Crystal  Symmetry  Case  Theory  Valence band maximum below the vacuum level [eV]
Zr2HfSe6  -  sheet  HSE  6.01
In2GaSe3  Cm  sheet, 2 layers  HSE06@PBE  5.94